Calculated properties

r²SCAN run on Ta2CuPdAl2 [C2/m] finished: mean distance from the Ta site to its 16 nearest neighbours = 2.976 Å